Calculated properties

* B2 HgCa: DFT (r2SCAN) magnetic moment per atom 0.00 μB per atom
* L10 GaMn: the RPA on formation and cohesion (on r2SCAN's orbitals) (remark: from α-Mn) formation energy from exact exchange plus RPA correlation (EXX+RPA) -0.23 eV per atom
* ordered Ba0.75Sr0.25O (Amm2): the RPA on formation and cohesion (on r2SCAN's orbitals) atomisation energy per atom within the random phase approximation (RPA) 4.92 eV per atom, formation energy from exact exchange plus RPA correlation (EXX+RPA) -2.83 eV per atom
* half-Heusler PbNiZr: the relaxation of a second structure type (r2SCAN) change in DFT band gap on transformation to the ZrBeSi-type structure -0.46 eV, relative volume change on going to the ZrBeSi-type phase -6.5 %
* CdMg2Te3 (Cc): r2SCAN+rVV10 calculated density 4.46 g/cm^3, energy above the convex hull of competing phases 2 meV per atom, energy of cohesion 2.94 eV per atom
* MoLi6N4 (P42/nmc): r2SCAN+rVV10 elastic shear modulus 74 GPa, modulus of elasticity in tension 174 GPa
* Rh3YB2 (P6/mmm), nonmagnetic calculation: DFT (r2SCAN) elastic shear modulus 113 GPa, modulus of elasticity in tension 291 GPa
* 2H-MoSe2: HSE06, with r2SCAN's spin-orbit correction computed absorber band gap in the cell 1.47 eV [experimental value: band gap = 1.1 eV (n-type)]
* Mn2ScB (Cmcm): DFT (r2SCAN) elastic shear modulus 92 GPa, modulus of elasticity in tension 205 GPa
* RuSc2 (I4/mcm): DFT (r2SCAN) bulk modulus K 101 GPa
* Ba2CdAs2 (Cmc21): r2SCAN+rVV10 elastic shear modulus 23 GPa, modulus of elasticity in tension 58 GPa
* CdSeO4 (F-43m): hybrid DFT (HSE06) K_HSE06 52.7 GPa, shear modulus calculated with the HSE06 hybrid functional 3 GPa, E (HSE06) 10 GPa